Computed values

InNbF₆ (No. 148) | G₀W₀@r2SCAN (with r2SCAN's spin-orbit coupling added) | calculated least direct gap by G0W0 with spin-orbit coupling: 5.56 eV | calculated excess of the least direct gap over the band gap by G0W0 with spin-orbit coupling: 0.00 eV
RaTe₂O₅ (No. 19) | G₀W₀@r2SCAN (with r2SCAN's spin-orbit coupling added) | calculated least direct gap by G0W0 with spin-orbit coupling: 5.19 eV | calculated excess of the least direct gap over the band gap by G0W0 with spin-orbit coupling: 0.05 eV
KLiHgS₂ (No. 156) | G₀W₀@r2SCAN (with r2SCAN's spin-orbit coupling added) | calculated least direct gap by G0W0 with spin-orbit coupling: 2.09 eV | calculated excess of the least direct gap over the band gap by G0W0 with spin-orbit coupling: 0.00 eV
HgAsO₃ (No. 193) | G₀W₀@r2SCAN (with r2SCAN's spin-orbit coupling added) | calculated least direct gap by G0W0 with spin-orbit coupling: 3.70 eV | calculated excess of the least direct gap over the band gap by G0W0 with spin-orbit coupling: 0.28 eV